Calculated properties

crystal; space group; case; method; remark; result; observed
Sn3PbSe4; Pm-3m; substitutional Al on the Pb site, 1 in 4; HSE06; doubtful; "calculated HOMO-LUMO energy gap ΔEHL 0.029 eV; net spin magnetisation per cell 1 μ_B; largest on-site spin moment 0.094 μ_B"; -
tellurium-I; -; (0001)-oriented surface, 6.0 Å film; PBE+D3(BJ); -; conduction band minimum below the vacuum level 4.75 eV; Te (P3121): electron affinity = 4.44 eV (298 K)